formula & symmetry & method & calculated band-gap energy [eV] & measured \\
\hline
S & Cmme & HSE06+D3 & 1.8 & S (native sulfur, Fddd): band gap 2.6 eV (approximate) \\